Crystal & Case & Theory & Remark & Result \\
\hline
the gas-phase dissociative ionization e⁻ + MnMe(CO)2 → Mn(CO)2 + CH3⁺ + 2 e⁻ & - & CCSD(T)//ωB97X-D3(BJ) & not checked against measurements; spin-contaminated & thermochemical threshold energy at 0 K 12.04 eV \\
MoS$_2$/WS$_2$/MoS$_2$ sandwich structure in the AbA/BcB/CaC configuration (bottom/middle/top) & stacking listed bottom to top, anions in uppercase, layers strained to a common in-plane lattice constant & optB86b-vdW & not checked against measurements & calculated band gap 1.1 eV \\
gas-phase dissociation AlCl(OSiMe3) → Al(OSiMe3) + Cl & - & ωB97M-V//ωB97X-D3(BJ) & not checked against measurements & bond dissociation energy at 0 K 2.83 eV \\
amorphous SiO$_2$ with 4.1 OH/nm² & reaction O-H* + HfCpCl3 → O-HfCl3* + CpH (HfCpCl3 = trichloro(cyclopentadienyl)hafnium) at a full inhibitor layer of bis(dimethylamino)dimethylsilane (bound by SiMe2(NMe2)2 + H* → SiC4H12N* + C2H7N; 2.1 per nm²), 1.45 nm² surface unit cell, gas-phase pressure of 10 Pa & transition-state theory on HSE06-D3(BJ)//r2SCAN+rVV10 & not checked against measurements; an unconfirmed saddle; one patch of a glass that a learned potential made; the slab has a lower form; with estimated vibrations & log10 of the rate constant of the reaction from the adsorbed state in s⁻¹ (250 °C) -9.4 \\